Sc2Rh4TlAl (space group P4/mmm) by DFT (r2SCAN) => lattice constant a 4.438 Å, lattice constant c 6.413 Å, density 9.637 g/cm³, mean distance to the nearest neighbour 2.708 Å
CdLaPO (space group R$\bar{3}$m) by DFT (PBEsol) => shear modulus (Hill average) 47.87 GPa, Young's modulus (Hill average) 121.8 GPa, elastic constant C11 155.6 GPa, elastic constant C12 62.92 GPa, elastic constant C13 54.58 GPa
C$_{4}$H$_{7}$BrAtNS$_{2}$ (space group Cc) by DFT (PBEsol) (remark: doubtful: the cell isn't fully relaxed) => calculated band gap 2.37 eV
tetragonal Nb$_{4}$N$_{3}$, -1.5% uniaxial strain along [110] by DFT (r2SCAN) => volume 11.8 Å³/atom
Sn$_{2}$CdPb$_{2}$S$_{5}$ (space group R$\bar{3}$m), +1% biaxial strain in the (0001) plane by DFT (PBEsol) => energy relative to the unstrained cell 1.066 meV/atom, mean in-plane stress, positive in tension 0.881 GPa
Sn$_{3}$Y (space group P4/mmm), on the lattice of NpSn3 by MS1 => density of states within about 0.4 eV of the Fermi level 0.453 states/eV per atom
Ir$_{4}$AgPt$_{2}$Ru (space group R$\bar{3}$m) by DFT (r2SCAN) => density 18.67 g/cm³, mean distance to the nearest neighbour 2.669 Å, lattice constant a 4.407 Å, lattice constant c 21.70 Å, mean distance from the Ir site to its 8 nearest neighbours 2.704 Å
BiGaSe$_{2}$ (space group R$\bar{3}$m) by GAM => volume 30.5 Å³/atom
TaSr$_{3}$N$_{3}$ (space group Cmcm) by BLYP (remark: doubtful) => hole mass (harmonic mean over directions) 1.375 m_e
Ga$_{2}$CS (space group I$\bar{4}$2d) by DFT (PBEsol) => volume 15.7 Å³/atom
alpha-KrF$_{2}$ (space group I4/mmm) by HSE06+D3 => volume 20.0 Å³/atom
BaYb2NiO5 (space group Immm), -0.75% uniaxial strain along [001] by DFT (PBEsol) (remark: doubtful) => energy relative to the unstrained cell 0.486 meV/atom, uniaxial stress, positive in tension -1.563 GPa
Pt$_{2}$RhMo$_{5}$ (space group P3m1), on the lattice of Ru5RhPt2 by DFT (r2SCAN) => density of states within about 0.2 eV of the Fermi level 0.819 states/eV per atom
Cr$_{6}$Fe$_{7}$ (space group R$\bar{3}$m) by PBEsol+DMFT => largest lasting moment of a d shell in the paramagnet 0.644 μB, largest instantaneous moment of a d shell 2.237 μB, mass enhancement of the quasiparticles 1.590
Cd$_{5}$V$_{4}$O$_{12}$ (space group C2/c), on the lattice of V4Mn5O12 by DFT (PBEsol) => density of states within about 0.4 eV of the Fermi level 0.484 states/eV per atom, spin polarisation near the Fermi level 82.88 %, largest spin moment on one atom 1.164 μB
InAl3PSb3 (space group Pmm2) by SOGGA11 => bulk modulus 58 GPa
Sn$_{6}$AgPt (space group R$\bar{3}$) by hybrid DFT (HSE06) => density of states within about 0.2 eV of the Fermi level 0.333 states/eV per atom
Zr$_{4}$MoHfN$_{6}$ (space group Pm), +1.2% uniaxial strain along [001] by HISS+SOC => calculated band gap 0.00 eV
Co$_{5}$W (space group Cmmm), +2.4% biaxial strain in the (001) plane by BLYP => density of states within about 0.2 eV of the Fermi level 1.220 states/eV per atom, spin polarisation near the Fermi level -31.79 %, largest spin moment on one atom 1.174 μB
La3Y2ScO9 (space group P3m1) by BEEF-vdW (remark: doubtful) => hole mass (harmonic mean over directions) 5.995 m_e
RbLi2BrCl2 (space group Immm), +0.8% uniaxial strain along [010] by DFT (PBEsol) => volume 23.9 Å³/atom
ZnMnSrP (space group P4/nmm) by PET-OMat-S (machine-learned potential) => elastic constant C44 9.73 GPa, Poisson's ratio (Hill average) 0.322, longitudinal speed of sound in a polycrystal 4.040 km/s, transverse speed of sound in a polycrystal 2.071 km/s, elastic Debye temperature 251.5 K
Zn$_{3}$BeTeS$_{3}$ (space group R3m), Cm order with 50% unlike pairs by r2SCAN0 => calculated band gap 3.44 eV
Sn$_{7}$Fe$_{2}$La$_{3}$ (space group Cmmm) by WC => density of states within about 0.4 eV of the Fermi level 0.716 states/eV per atom, spin polarisation near the Fermi level -25.09 %, largest spin moment on one atom 1.342 μB